YCoSn [Pnma, #62]
functional: r²SCAN
largest atomic moment: 1.66 μB
magnetisation: 0.00 T
size of the spin polarisation at Fermi level: 0.00 %
lead of parallel spins over the best other order: -52 meV per magnetic atom

Cs2RuO4 [Pnma]
functional: r²SCAN
largest atomic moment: 0.79 μB
magnetisation: 0.00 T
lead of parallel spins over the best other order: -3 meV per magnetic atom